Calculated properties

clean, distorted cubic TaN(100) surface, surface Ta atom (bonded to 5 N, and to I of the adsorbate; 0.6 Å below the adsorbate-free surface's top heavy atom; one of 2 alike) beside intact adsorbed SiH2I2, adsorption density 0.65 nm⁻² | RPBE ΔSCF on r²SCAN+rVV10 geometries (remark: its lab check passed, but had no case like this; the thin slab distorts; the surface is metastable, as it has a lower form; the slab is probably too thin, so it may be 0.4 eV off; at best metastable, as a reacted form is lower) | core-level Ta 4f7/2 binding-energy shift (relative to the substrate's own line): -0.18 eV